Compound & Method & Length of the breaking Hf-Cl bond in the transition state [angstrom] & ν_imag of the transition state (magnitude, slab frozen) [1/cm] & q_Bader(ads) at the TS [e] & ZPVE correction to the forward barrier height [eV] \\
\hline
reaction HfH(cyclo[CCHCHCHCH])Cl* → HfH(cyclo[CCHCHCHCH])* + Cl* on Hf/N-terminated HfN(100) & rev-vdW-DF2 & 3.38 & 85 & -1.06 & -0.03 \\